First-principles data

| crystal | space group | system | theory | remark | result | experimental value |
|---|---|---|---|---|---|---|
| YTi₂Co₂ | I4/mmm | - | SevenNet-0 (machine-learned potential) | doubtful: it relaxed to a cell whose proportions differ from the given one's by over 8% | bulk modulus 126 GPa | - |
| ThCr2Si2-type SrRh₂As₂ | - | Pb dopant on an As site, 1 in 10 | DFT-r2SCAN | - | density of states within about 0.4 eV of the Fermi level 0.623 states/eV per atom | - |
| Ba₂ScSbO₆ | Fm-3m | Bi dopant on a Sb site, 1 in 4 | r²SCAN+rVV10 | doubtful: it includes the strain energy of another functional's geometry | substitution energy 3.13 eV | - |
| Zr₃PtNi₂Zn₃ | P31m | neutral Zn on the Zr site, 27-atom cell | DFT-r2SCAN | - | density of states within about 0.4 eV of the Fermi level 0.635 states/eV per atom | - |
| MoO3-II | P21/m | Gd substituting for Mo, 1 in 8 | DFT-HSE06 | doubtful | calculated widest gap near the Fermi level 2.338 eV | undoped MoO3 (Pnma): band gap = 2.9 eV (direct) |
| Ca₂PtPd | Fm-3m | (110) surface, 9.7 Å film | HSEsol | doubtful | density of states within about 0.2 eV of the Fermi level 0.312 states/eV per atom | - |
| BaLaPd₂As₂ | P-3m1 | neutral O at an interstitial site, 24-atom cell, from the pure elements | vdW-DF-cx | doubtful: it includes the strain energy of another functional's geometry | formation energy -2.88 eV | - |
| Mg₂Cd₄Se₅Te | P1 | As dopant on a Se site (site 5 of 5), 1 in 20 | DFT (LDA) | doubtful: it includes the strain energy of another functional's geometry | substitution energy 2.29 eV | - |